With r2SCAN+rVV10, we obtain for Ag1 Bi1 Se1 Te1 in F-43m an average volume per atom of 26.7 A^3/atom. With HSEsol, we obtain for Ba2Sb2Te5 in P212121 a computed band gap of 1.24 eV.